Calculated properties

Calculations on RbInH2 in Cmcm with evGW0 yield a calculated band-gap energy of 1.9 eV.

Calculations on K2AgFeI6 in P21/c with r2SCAN+rVV10 yield a formation energy per atom of -0.8 eV/atom.

With r2SCAN, we obtain for cubic SrTiWO6 in F-43m, cubic an atomic volume of 13 Å³ per atom.

Calculations on orthorhombic SrIr2Cu3 in Cmmm, orthorhombic with r2SCAN yield a formation energy per atom of -0.1 eV/atom.